Calculated properties

## tetragonal Cu2AlBS4 (space group I-4, #82)
r2SCAN meta-GGA results
atomic volume: 16 A^3/atom

## monoclinic ZrICl (space group Cm, #8)
PET-OMat-S+D3(BJ) (machine-learned potential) results
atomic volume: 27 A^3/atom